compound  symmetry  functional  result
MgSnSeO6  P312  DFT (PBEsol)  lowest ω$_{opt}$(Γ) (< 0 if imaginary) 115.9 cm⁻¹; direction-averaged optical dielectric constant 3.955; direction-averaged n(0) 1.989; signed birefringence (n$_ε$ − n$_ω$) -0.210
tetragonal molybdenum digermanide  -  MS2  electronic DOS in a window of about ±0.2 eV centered on the Fermi energy 0.160 states/eV per atom; Fermi-surface average of v$_F$ 4.095 10⁵ m/s